## Zr2TaC3 (space group P-3m1)
PBE results
ΔE_f: -0.86 eV/atom

## InGa4Sb3As2 (space group R3m)
AM05 results
remark: doubtful: it includes the strain energy of another functional's geometry
ΔE_f: -0.14 eV/atom

## Ti4IrCo6Ge6 (space group Im-3m)
PBE results
ΔE_f: -0.52 eV/atom

## Cd2ZnF6 (space group P-3m1)
SevenNet-l3i5 (machine-learned potential) results
ΔE_f: -2.21 eV/atom

## Hg5S3Te2 (space group I-4m2)
PBE results
ΔE_f: -0.12 eV/atom

## HfTi3O8 (space group P2/m)
PBE results
ΔE_f: -3.14 eV/atom

## NaLi7O4 (space group P-43m)
PBE+D3(BJ) results
ΔE_f: -1.82 eV/atom

## O3-type NaVS2
PET-OMat-S (machine-learned potential) results
remark: not the ground state
ΔE_f: -1.03 eV/atom

## Zn3InScO6 (space group R3m)
r2SCAN results
ΔE_f: -2.12 eV/atom

## LiMgH2 (space group P4/mmm)
r2SCAN results
ΔE_f: -0.04 eV/atom

## CaMg2Pb (space group P4/mmm)
LDA results
remark: doubtful: it includes the strain energy of another functional's geometry
ΔE_f: -0.15 eV/atom

## ilmenite-type potassium metaantimonate
MACE-MPA-0 (machine-learned potential) results
ΔE_f: -1.79 eV/atom

## Ta8N5 (space group Cmmm)
optB86b-vdW results
remark: doubtful: it includes the strain energy of another functional's geometry
ΔE_f: -1.00 eV/atom

## Cs2Mn6O7 (space group P42/mnm)
PBE+U results
ΔE_f: -1.82 eV/atom

## Mn3CoPdNi (space group P4mm)
PET-OMat-S (machine-learned potential) results
ΔE_f: -0.09 eV/atom

## CdSn3O4 (space group Pmm2)
r2SCAN+D3(BJ) results
ΔE_f: -1.29 eV/atom

## RbBi2 (space group Fd-3m)
r2SCAN results
remark: doubtful
ΔE_f: -0.34 eV/atom

## BST50 (BaSrTi2O6) (space group P4/mmm)
PBEsol results
ΔE_f: -3.25 eV/atom

## TeBr2 (space group P42/mnm)
r2SCAN+D4 results
ΔE_f: -0.32 eV/atom

## Ru4Ni4Ge3Si5 (space group Pm)
PBE results
remark: doubtful: it includes the strain energy of another functional's geometry
ΔE_f: -0.40 eV/atom

## YSc2Al2N5 (space group R3m)
LDA results
remark: doubtful: it includes the strain energy of another functional's geometry
ΔE_f: -2.08 eV/atom

## wurtzite BAs (space group P63mc)
LAK results
ΔE_f: -0.08 eV/atom

## Hf5CB4 (space group R-3m)
PBEsol results
ΔE_f: -0.54 eV/atom

## NbAs2 (space group I4/mmm)
vdW-DF-C09 results
ΔE_f: -0.40 eV/atom